DFT results

At the TM level, Fr2NbSeBr5 in I4mm shows a calculated minimum direct energy gap of 1.542 eV.